{"formula": "orthorhombic Ti2V3", "sg": "Fmmm", "xc": "MACE-MPA-0 (machine-learned potential)", "frequency of the lowest Γ-point optical mode (negative values denote imaginary frequencies) [1/cm]": -49.85}